Computed values

* PtZnAg₂ in P6̄m2: LDA computed energy gap 0.00 eV
* In₃AlN₃Sb in R3m: AM05 computed energy gap 0.00 eV